According to RPBE//rev-vdW-DF2, the elementary step AlH2F* + * → AlH2* + F* on Ru(0001) (remark: this method puts whole depositions too far uphill) has a reaction energy with each species adsorbed separately of 1.97 eV. At the RPBE//rev-vdW-DF2 level, the reaction Al(CH3)3* + MoO2I2* → Al(CH3)3I* + MoO2I* on Mo(321) (remark: this method puts whole depositions too far uphill) shows a reaction energy with each species adsorbed separately of 1.06 eV. At the RPBE//r²SCAN+rVV10 level, the reaction GeH2C4H9* → GeH2* + H* + CH2C(CH3)2(g) (β-hydride elimination; the group's β H atom goes to a surface Si atom that is three or more bonds from its site) at the two atoms of one dimer (Si-GeH2C4H9 and Si-H) on otherwise clean Si(001)-2×1 (2.36 nm² cell) (remark: not checked against measurements) shows a reaction energy ΔEr to the isolated products of 1.35 eV. According to rev-vdW-DF2, the reaction CH3CH(CH3)OH* → CH3CH(CH2)OH* + H* on Ni(111) (remark: not checked against measurements) has a reaction energy with each species adsorbed separately of 0.15 eV. According to r²SCAN+rVV10, the reaction O-[C3H9Si]* + Hf(NMe2)4 → O-Hf(NMe2)3* + [C3H9Si]NMe2 (Hf(NMe2)4 = tetrakis(dimethylamido)hafnium) at a full inhibitor layer of (dimethylamino)trimethylsilane (bound by SiMe3(NMe2) + H* → SiC3H9* + C2H7N; 2.0 per nm²), less one molecule per cell, on β-Si3N4(0001) surface terminated with 6.0 OH nm⁻² and 6.0 NH nm⁻² (1.50 nm² cell) (remark: not checked against measurements; the slab has a lower form) has a ΔEr for forming the adsorbed products from the non-interacting reactants of -1.15 eV. At the RPBE//rev-vdW-DF2 level, H transfer to the surface (Si2H6* → SiH3SiH2* + H*) on the Si-terminated C54-TiSi2(111) slab with a preadsorbed Si adlayer of 8.8 atoms nm⁻² (1.36 nm² cell) (remark: not checked against measurements) shows a reaction energy with each species adsorbed separately of -0.55 eV. According to optB88-vdW//rev-vdW-DF2, I atom transfer from adsorbed AlClI to the Al-terminated θ-CuAl2(001) surface, leaving AlCl* (remark: this method puts whole depositions too far uphill) has a reaction energy with each species adsorbed separately of 0.29 eV. At the RPBE//r²SCAN+rVV10 level, the reaction O-Hf(MeCp)2(OMe)* + H → O-Hf(MeCp)2* + MeOH (ligand's removal by a hydrogen atom; following O-H* + Hf(MeCp)2Me(OMe) → O-Hf(MeCp)2(OMe)* + CH4; the grafted Hf is bonded to one O of the surface) on α-cristobalite SiO2(101) with 4.9 single silanols per nm² (1.63 nm² cell) (remark: not checked against measurements) shows a reaction energy after desorption of the gaseous product, relative to the separated reactants of -0.63 eV.